Simulation summary

GdZrF7 (space group P21) was studied in DFT (r2SCAN), where its energy above hull equals 23 meV/atom, its cohesive energy equals 5.95 eV/atom and its density equals 4.40 g/cm³.

Within HSE06 + SOC, p-type transport in Rb3NaBe2F8 (space group P-3m1) (remark: The holes are so heavy that they may hop rather than move in bands, which the calculation assumes) is found to have a Seebeck coefficient at 300 K (doping 1e+18 per cm³) of 805 μV/K, a Seebeck coefficient at 300 K (doping 1e+19 per cm³) of 606 μV/K, a Seebeck coefficient at 300 K (doping 1e+20 per cm³) of 408 μV/K and a Seebeck coefficient at 300 K (doping 1e+21 per cm³) of 211 μV/K.